Simulation summary

- CaPd₄Zn₂Ga in R3̄m, #166: r2SCAN average partial charge on calcium by Bader partitioning 1.40 e, average partial charge on palladium by Bader partitioning -0.66 e, average partial charge on zinc by Bader partitioning 0.30 e, average partial charge on gallium by Bader partitioning 0.63 e
- Fe₄Ga in I4/m, #87: r2SCAN (remark: elastically unstable) elastic tensor component C16 -73.8 GPa
- WICl3 in C2/c: r2SCAN+U+rVV10 effective mass of electrons along the crystallographic a axis 4.5 m0, effective mass of electrons along the crystallographic b axis 5.4 m0
- HgIn₂Ga₂Cl₆ in P1̄, #2: r2SCAN+rVV10 In-site V_zz -4.11 ×10²¹ V/m², asymmetry parameter of the electric field gradient at In 0.99, magnitude of e²qQ/h at the In site 76.8 MHz, highest NQR transition frequency for In 11.7 MHz, Ga-site V_zz -10.3 ×10²¹ V/m², asymmetry parameter of the electric field gradient at Ga 0.33
- olivine-type NaSmGeO₄: r2SCAN hole mass along the b-axis 1.4 m0, c-axis hole effective mass 4.4 m0
- Er₅Sb₃ in P6₃/mcm, #193: r2SCAN+rVV10 average partial charge on erbium by Bader partitioning 1.18 e, average partial charge on antimony by Bader partitioning -1.96 e
- La₃Rh₂Ge₃ in Cmcm, #63: r2SCAN NN Rh–Ge separation 2.50 Å, NN La–Ge separation 3.12 Å
- Ag₃MoCl₇ in Cm, #8: r2SCAN+U+rVV10 Mo-site V_zz -7.34 ×10²¹ V/m², asymmetry parameter of the electric field gradient at Mo 0.69, magnitude of e²qQ/h at the Mo site 3.90 MHz, highest NQR transition frequency for Mo 1.09 MHz